According to revTPSS, BaMgC2N4 (P2/m) (remark: doubtful: it includes the strain energy of another functional's geometry) has an energy of mixing from MgCN2 and BaCN2 in the R-3m structure of 101.4 meV/atom.
At the N12-SX level, Ba3MgC4N8 (#166) (remark: doubtful: it includes the strain energy of another functional's geometry) shows an energy of mixing from MgCN2 and BaCN2 in the R-3m structure of 85.21 meV/atom.